Simulation summary

crystal & case & method & initial-state Bader charge of F (no core hole) [e] & final-state Bader charge of F, including the core-hole charge [e] & gain in QTAIM electron population of the adsorbate due to the core hole (exaggerates the charge transfer) \\
\hline
($\bar{1}$11)-oriented monoclinic HfO$_2$ after surface hydroxylation (2.3 × 10¹⁴ terminal and 2.3 × 10¹⁴ bridging OH groups/cm²) & F atom (bonded to C, and to Hf of the surface) of intact adsorbed CH3F, θ = 0.76 nm⁻² & r2SCAN on r2SCAN+rVV10 geometries & -0.68 & 0.03 & 0.11 \\